Calculated properties

According to r2SCAN+rVV10, a gain peak (mostly the antisymmetric Si-O stretch of O bonded to two Si) in the infrared difference spectrum (after less before, reacting groups only, field normal to the surface, 20 cm-1 line width) of the step O-H* + SiMe2(NMe2)2 → O-SiMe(NMe2)2* + CH4 on OH-terminated α-cristobalite SiO2(101) with 4.9 single Si-OH groups per nm² (1.6 nm² cell) (remark: not checked against measurements; the product may have lower forms) has an increase in I_IR per cell, reported as one line of the same peak amplitude of 270 km/mol.

According to r2SCAN+rVV10, a gain peak (mostly the rock of CH3 bonded to O) in the infrared difference spectrum (after less before, reacting groups only, field normal to the surface, 20 cm-1 line width) of the step Si-H* + Si(nPr)(OMe)3 → Si-Si(nPr)(OMe)2* + MeOH on Si(100)-(2×1), with one H on each dimer atom (1.2 nm² cell) (remark: not checked against measurements; this method's intensities are noisy on Si and Ge, and weak ones by twofold or more; the product may have lower forms) has an increase in I_IR per cell, reported as one line of the same peak amplitude of 2.1 km/mol.

According to r2SCAN+rVV10, a gain peak (mostly the O-H stretch of hydrogen-bonded OH bonded to two Al) in the infrared difference spectrum (after less before, reacting groups only, field normal to the surface, 20 cm-1 line width) of the step O-H* + SiMe3(NMe2) → O-SiMe3* + HNMe2 on OH-terminated α-Al2O3(0001) with 15.3 bridging OH nm⁻² (1.4 nm² cell) (remark: not checked against measurements; the product may have lower forms) has an increase in I_IR per cell, reported as one line of the same peak amplitude of 1.1 km/mol.

At the r2SCAN+rVV10 level, a gain peak (mostly the umbrella of CH3 bonded to Si) in the infrared difference spectrum (after less before, reacting groups only, field normal to the surface, 20 cm-1 line width) of the step O-H* + SiMe3(NMe2) → O-SiMe3* + HNMe2 on hydroxylated monoclinic HfO2(001), with 7.6 bridging OH per nm² (1.1 nm² cell) (remark: not checked against measurements; the product may have lower forms) shows an increase in I_IR per cell, reported as one line of the same peak amplitude of 19 km/mol.